Simulation summary

With HSE06, we obtain for Pb3GeSe4 (space group R-3m) (remark: doubtful: it includes the strain energy of another functional's geometry) a total energy with respect to the Pm-ordered phase of -4.250 meV atom⁻¹.
With LDA, we obtain for K2MgZrSe3S (space group C2/m) (C2/m order with 44% unlike pairs) (remark: doubtful: it includes the strain energy of another functional's geometry) a total energy with respect to the Pm-ordered phase of 9.903 meV atom⁻¹.
With r2SCAN, we obtain for MnFe5CoGe (space group P2/m) (P2/m order with 29% unlike pairs) (remark: doubtful) a total energy with respect to the Pm-ordered phase of 30.00 meV atom⁻¹.
With HSE06, we obtain for La2Fe2SiGe3 (space group P1) (remark: doubtful: it includes the strain energy of another functional's geometry) a total energy with respect to the Pm-ordered phase of 35.53 meV atom⁻¹.
Calculations on Ti3MoCo2Si2Ge (space group Amm2) with HSE06 (remark: doubtful: it includes the strain energy of another functional's geometry) yield a total energy with respect to the Pm-ordered phase of 48.43 meV atom⁻¹.
Calculations on Ba2SrCaSe3S (space group C2/m) (C2/m order with 42% unlike pairs) with N12 (remark: doubtful: it includes the strain energy of another functional's geometry) yield a total energy with respect to the Pm-ordered phase of 0.015 meV atom⁻¹.
Calculations on In4N3P (space group Cc) with HSE06 (remark: doubtful: it includes the strain energy of another functional's geometry) yield a total energy with respect to the Pm-ordered phase of 5.045 meV atom⁻¹.
With PBEsol, we obtain for MgZnO2 (space group Pna21) a total energy with respect to the Pm-ordered phase of -1.076 meV atom⁻¹.
Calculations on TaNbS4 (space group Pc) with vdW-DF-cx (remark: doubtful: it includes the strain energy of another functional's geometry) yield a total energy with respect to the Pm-ordered phase of 1.474 meV atom⁻¹.
Calculations on RbCrSnSe4 (space group P1) (P1 chemical order, 67% hetero-pairs) with PBE0 (remark: doubtful: it includes the strain energy of another functional's geometry) yield a total energy with respect to the Pm-ordered phase of 1.483 meV atom⁻¹.
With HSE06, we obtain for InAl2GaP3Sb (space group Imm2) a total energy with respect to the Pm-ordered phase of -1.550 meV atom⁻¹.
With BEEF-vdW, we obtain for Zr4Pt2NiPd (space group P1) (P1 order with 67% unlike pairs) (remark: doubtful: it includes the strain energy of another functional's geometry) a total energy with respect to the Pm-ordered phase of -2.271 meV atom⁻¹.
Calculations on Li2C2N2SeS (space group P1) (P1 chemical order, 56% hetero-pairs) with LDA (remark: doubtful: it includes the strain energy of another functional's geometry) yield a total energy with respect to the Pm-ordered phase of -0.300 meV atom⁻¹.
With rVV10, we obtain for Al3GaGe4Se4 (space group R-3m) a total energy with respect to the Pm-ordered phase of -1.266 meV atom⁻¹, a Voigt–Reuss–Hill shear modulus of 20.11 GPa, an E_Hill of 50.82 GPa, a highest phonon frequency at q = 0 for the cell used in the calculation of 375.4 1/cm and a Poisson's ratio from the Hill-averaged bulk and shear moduli of 0.264.
Calculations on Fe2S3N (space group C2/m) (C2/m chemical order, 50% hetero-pairs) with AM05 (remark: doubtful: it includes the strain energy of another functional's geometry) yield a total energy with respect to the Pm-ordered phase of -43.41 meV atom⁻¹.
Calculations on Ba2Zn2Se3S (space group C2/m) with r2SCAN yield a total energy with respect to the Pm-ordered phase of 0.988 meV atom⁻¹.
Calculations on TlInSn2Bi2 (space group Cm) with r2SCAN (remark: doubtful: it includes the strain energy of another functional's geometry) yield a total energy with respect to the Pm-ordered phase of -2.529 meV atom⁻¹.
With PBE0, we obtain for Al3GaN3P (space group P1) (remark: doubtful: it includes the strain energy of another functional's geometry) a total energy with respect to the Pm-ordered phase of -13.62 meV atom⁻¹.
With LDA, we obtain for NbPtAg3Pd (space group P1) (remark: doubtful: it includes the strain energy of another functional's geometry) a total energy with respect to the Pm-ordered phase of -3.203 meV atom⁻¹.
Calculations on Na2Sb2SeS3 (space group R-3m) with HSE12 (remark: doubtful: it includes the strain energy of another functional's geometry) yield a total energy with respect to the Pm-ordered phase of 18.03 meV atom⁻¹.
Calculations on CaLa3Pt2Si2 (space group P-1) with vdW-DF3-opt1 (remark: doubtful: it includes the strain energy of another functional's geometry) yield a total energy with respect to the Pm-ordered phase of -0.218 meV atom⁻¹.
With HSE06, we obtain for SrCa3SiGe (space group P1) (remark: doubtful: it includes the strain energy of another functional's geometry) a total energy with respect to the Pm-ordered phase of -0.220 meV atom⁻¹.
With HSE06, we obtain for RhNiSi3Ge (space group P2/m) (remark: doubtful: it includes the strain energy of another functional's geometry) a total energy with respect to the Pm-ordered phase of 15.75 meV atom⁻¹.
With PBEsol, we obtain for NaLa2TlSe3S (space group C2/m) (C2/m chemical order, 50% hetero-pairs) a total energy with respect to the Pm-ordered phase of 7.121 meV atom⁻¹.